Calculations on Ti3Ta2Si3 (Ama2) with rev-vdW-DF2 yield a DOS within ~0.4 eV of E_F of 0.771 states/eV per atom.
Calculations on a 2D sheet of WMoTe4 (tungsten molybdenum telluride) with optB88-vdW yield a DOS within ~0.4 eV of E_F of 0.256 states/eV per atom.
With GGA-PBE, we obtain for a 2D sheet of Sn2GeTe2Se4 a DOS within ~0.4 eV of E_F of 0.324 states/eV per atom and an enthalpy of mixing from the two-dimensional end members Sn2GeSe6 and Sn2GeTe6 of the same structure type of 9.082 meV/atom.
Calculations on an yttrium-for-calcium substitution (Y_Ca) in CaSi2 (calcium disilicide) (C2/m) (1 in 12) with LDA yield a DOS within ~0.4 eV of E_F of 0.303 states/eV per atom.
With GGA-PBE, we obtain for Ti3WCN (Imm2) a DOS within ~0.4 eV of E_F of 0.511 states/eV per atom.
With PBE+D3(BJ), we obtain for a chromium-for-tantalum substitution (Cr_Ta) in TaWS4 (tantalum tungsten sulfide) (P-6m2) (under +1% of biaxial strain in the (0001) plane, 1 in 4) a DOS within ~0.4 eV of E_F of 0.267 states/eV per atom, a DOS spin polarization near E_F of -27.26 %, a net spin magnetic moment per cell of 0.949 μB and a highest spin moment of any atom of 1.364 μB.
Calculations on a 2D sheet of MoSeTe with r²SCAN (remark: doubtful) yield a DOS within ~0.4 eV of E_F of 0.247 states/eV per atom.
Calculations on a tungsten-for-bismuth substitution (W_Bi) in PtBiTe (platinum bismuth telluride) (P213) (12.5% W) with GGA-PBEsol yield a DOS within ~0.4 eV of E_F of 0.491 states/eV per atom.
With r²SCAN, we obtain for CrPd3Co2O6 (C2/m) a DOS within ~0.4 eV of E_F of 0.171 states/eV per atom, a DOS spin polarization near E_F of -1.00 % and a highest spin moment of any atom of 2.765 μB.
Calculations on As substituting for Sb in ZrTiAl2Sb2 (F222) (8.33% As) with GGA-PBE yield a DOS within ~0.4 eV of E_F of 0.475 states/eV per atom.
With GGA-PBE, we obtain for HfZrN2 (hafnium zirconium nitride) (Pmma) a DOS within ~0.4 eV of E_F of 0.244 states/eV per atom.
With rev-vdW-DF2, we obtain for a bismuth-for-tellurium substitution (Bi_Te) in 1T-platinum ditelluride (1 in 18) a DOS within ~0.4 eV of E_F of 0.349 states/eV per atom.
With LDA, we obtain for a bromine-for-sulfur substitution (Br_S) in NiPS (P213) (1 in 8) a DOS within ~0.4 eV of E_F of 0.500 states/eV per atom.
With SCAN, we obtain for gray antimony (Sb) (under -1% of biaxial strain in the (0001) plane) (remark: doubtful) a DOS within ~0.4 eV of E_F of 0.215 states/eV per atom.
With vdW-DF2, we obtain for a neutral antimony-site vacancy (V_Sb) (4-fold site) in LaAgSb2 (lanthanum silver antimonide) (P4/nmm) (32-atom cell) (remark: doubtful) a DOS within ~0.4 eV of E_F of 0.250 states/eV per atom.
With GGA-PBE, we obtain for rutile vanadium(IV) oxide a DOS within ~0.4 eV of E_F of 0.531 states/eV per atom, a DOS spin polarization near E_F of 93.48 % and a highest spin moment of any atom of 1.202 μB.
Calculations on N substituting for O (3-fold site) in SrCu2O3 (Cmmm) (16.7% N) with GGA-PBEsol (remark: doubtful) yield a DOS within ~0.4 eV of E_F of 0.364 states/eV per atom.
Calculations on B substituting for C in Ti2C (Fd-3m) (25% B) with WC yield a DOS within ~0.4 eV of E_F of 0.619 states/eV per atom.
Calculations on BaNbS3 (barium niobium sulfide) (P63/mmc) with r2SCAN+SOC (remark: doubtful) yield a DOS within ~0.4 eV of E_F of 0.247 states/eV per atom.
Calculations on intermetallic BaCu3Ga4 (P4/mmm) with vdW-DF-cx yield a DOS within ~0.4 eV of E_F of 0.447 states/eV per atom.
Calculations on a neutral silicon-site vacancy (V_Si) (site 6 of 9) in Si9C (R3m) (40-atom cell) with GGA-PBEsol yield a DOS within ~0.4 eV of E_F of 0.168 states/eV per atom.
With r²SCAN, we obtain for Ti3CN2 (P-3m1) a DOS within ~0.4 eV of E_F of 0.345 states/eV per atom.
With PBE+D3(BJ), we obtain for Zn substituting for Mg (next to 6 Cd and 6 Mg) in Mg2Cd (Cmcm) (1 in 24) (remark: doubtful) a DOS within ~0.4 eV of E_F of 0.291 states/eV per atom.
With r2SCAN+D3(BJ)-ATM, we obtain for an indium-for-molybdenum substitution (In_Mo) in MoReS2Te2 (Imm2) (1 in 4) a DOS within ~0.4 eV of E_F of 0.379 states/eV per atom.
Calculations on a carbon-for-germanium substitution (C_Ge) (next to 1 Si and 3 Sn) in SnSiGe2 (R3m) (6.25% C) with LDA yield a DOS within ~0.4 eV of E_F of 0.077 states/eV per atom.
With LDA, we obtain for a neutral N vacancy (next to 2 Mg and 3 Sn) in MgSnN2 (P-6m2) (32-atom cell) (remark: doubtful) a DOS within ~0.4 eV of E_F of 0.097 states/eV per atom.
With PBE+D3(BJ), we obtain for P substituting for Se (site 1 of 3) in Ge2SSe3 (P3m1) (1 in 12) (remark: doubtful) a DOS within ~0.4 eV of E_F of 0.305 states/eV per atom.
Calculations on Cu (copper) (I4/mmm) (under -0.8% of biaxial strain in the (001) plane) with GGA-PBEsol yield a DOS within ~0.4 eV of E_F of 0.289 states/eV per atom.
Calculations on rock salt yttrium(III) phosphide with r2SCAN+SOC (remark: doubtful: the k-mesh, or the interpolation on it, may be too coarse) yield a DOS within ~0.4 eV of E_F of 0.073 states/eV per atom.
Calculations on orthorhombic tungsten diphosphide with optB88-vdW yield a DOS within ~0.4 eV of E_F of 0.180 states/eV per atom.
With GGA-PBEsol, we obtain for B6N3AsP2 (Cm) a DOS within ~0.4 eV of E_F of 0.042 states/eV per atom.
Calculations on a neutral iron antisite on the cobalt site (Fe_Co) in full-Heusler Co2FeSi (32-atom cell) with GGA-PBE (remark: doubtful) yield a DOS within ~0.4 eV of E_F of 0.660 states/eV per atom and a DOS spin polarization near E_F of -38.55 %.